According to DFT (r2SCAN), barium dissolved at low concentration in Ti3P-type Nb3Si (remark: it replaces Nb) has a heat of solution at saturation of 4.88 eV and a change of volume of 12.1 Å³ per solute atom.
At the DFT (r2SCAN) level, indium dissolved at low concentration in barium titanium copper arsenide BaTiCuAs2 (I-4m2) (remark: it replaces Ti) shows a heat of solution at saturation of 0.53 eV and a change of volume of 8.7 Å³ per solute atom.
At the DFT (r2SCAN) level, gallium dissolved at low concentration in titanium cobalt silicide TiCoSi (Pnma) (remark: it replaces Si) shows a heat of solution at saturation of 0.55 eV and a change of volume of 2.8 Å³ per solute atom.
At the DFT (r2SCAN) level, antimony dissolved at low concentration in B2 RuSi (remark: it replaces Si) shows a heat of solution at saturation of 2.17 eV and a change of volume of 10.3 Å³ per solute atom.
At the DFT (r2SCAN) level, sulfur dissolved at low concentration in α-Pt2Si (remark: it replaces Si) shows a heat of solution at saturation of 2.54 eV and a change of volume of 3.9 Å³ per solute atom.
At the DFT (r2SCAN) level, a dilute Si solute in Re3As7 (Im-3m) (remark: it replaces As) shows a heat of solution at saturation of -0.25 eV and a change of volume of -4.2 Å³ per solute atom.
According to DFT (r2SCAN), aluminum dissolved at low concentration in ruthenium boride RuB2 (Pmmn) (remark: it replaces Ru) has a heat of solution at saturation of 1.31 eV and a change of volume of -0.7 Å³ per solute atom.
According to DFT (r2SCAN), tin dissolved at low concentration in vanadium selenide V3Se4 (C2/m) (remark: it replaces V) has a heat of solution at saturation of 0.89 eV and a change of volume of 15.9 Å³ per solute atom.
According to DFT (r2SCAN), a dilute Sr solute in Y2BiO2 (I4/mmm) (remark: it replaces Y) has a heat of solution at saturation of 0.81 eV and a change of volume of 11.8 Å³ per solute atom.
According to DFT (r2SCAN), a dilute S solute in Ta2Ni21B6 (Fm-3m) (remark: it replaces Ta) has a heat of solution at saturation of 0.78 eV and a change of volume of -2.2 Å³ per solute atom.
According to DFT (r2SCAN), a dilute Pd solute in C14 Laves phase TiFe2 (P63/mmc) (remark: it replaces Fe) has a heat of solution at saturation of 0.74 eV, a change of volume of 5.0 Å³ per solute atom and a solute moment of 0.2 μB.
According to r2SCAN+rVV10, manganese dissolved at low concentration in Sr-Cu-Bi compound SrCuBi (P63/mmc) (remark: it replaces Cu) has a heat of solution at saturation of 1.20 eV, a change of volume of 7.4 Å³ per solute atom and a solute moment of 3.8 μB.
At the DFT (r2SCAN) level, barium dissolved at low concentration in lanthanum ruthenium arsenide LaRu2As2 (I4/mmm) (remark: it replaces La) shows a heat of solution at saturation of 0.53 eV and a change of volume of 6.5 Å³ per solute atom.
At the DFT (r2SCAN) level, a dilute Si solute in Mn3Pd5 (Cmmm) (remark: it replaces Mn) shows a heat of solution at saturation of 0.15 eV and a change of volume of -3.5 Å³ per solute atom.
According to r2SCAN+rVV10, a dilute V solute in PrAs (Fm-3m) (remark: it replaces Pr; 4f moments left out) has a heat of solution at saturation of 1.99 eV, a change of volume of -17.8 Å³ per solute atom and a solute moment of 2.4 μB.
According to DFT (r2SCAN), gold dissolved at low concentration in cubic TiAl3 (remark: it replaces Al) has a heat of solution at saturation of -0.19 eV and a change of volume of 0.6 Å³ per solute atom.
According to DFT (r2SCAN), dilute niobium replacing molybdenum (NbMo) in tetragonal Mo2N has a heat of solution at saturation of 0.41 eV and a change of volume of 1.7 Å³ per solute atom.
According to DFT (r2SCAN), silicon dissolved at low concentration in iridium selenide Ir3Se8 (R-3) (remark: it replaces Se) has a heat of solution at saturation of -0.15 eV and a change of volume of -4.0 Å³ per solute atom.
At the DFT (r2SCAN) level, aluminum dissolved at low concentration in Ta-Pd compound TaPd (P4/nmm) (remark: it replaces Ta) shows a heat of solution at saturation of 0.32 eV and a change of volume of -3.6 Å³ per solute atom.
According to DFT (r2SCAN), a dilute Si solute in YCu6O8 (Fm-3m) (remark: it replaces Cu) has a heat of solution at saturation of 3.72 eV and a change of volume of 2.3 Å³ per solute atom.
At the DFT (r2SCAN) level, a dilute Al solute in La4Rh3 (I-43d) (remark: it replaces La) shows a heat of solution at saturation of 0.91 eV and a change of volume of -14.3 Å³ per solute atom.
At the DFT (r2SCAN) level, a dilute As solute in LaRh3Si2 (Imma) (remark: it replaces Si) shows a heat of solution at saturation of 0.33 eV and a change of volume of 3.2 Å³ per solute atom.
According to DFT (r2SCAN), a dilute Mn solute in ZrSnTe (P4/nmm) (remark: it replaces Sn) has a heat of solution at saturation of 0.47 eV, a change of volume of -7.9 Å³ per solute atom and a solute moment of 4.1 μB.
At the DFT (r2SCAN) level, phosphorus dissolved at low concentration in A15 Nb3Ge (Pm-3n) (remark: it replaces Ge) shows a heat of solution at saturation of 0.71 eV and a change of volume of -3.8 Å³ per solute atom.